Computed values

- U₂O₂Te (I4/mmm, No. 139): r2SCAN net magnetic moment μ 1.2 μB/atom